Calculated properties

Hf2TaS4Se2 [Cm]
functional: rev-vdW-DF2
E$_{f}$: -1.39 eV/atom

CaHfPb2O6 [P4mm]
functional: r2SCANh
calculated bandgap: 2.20 eV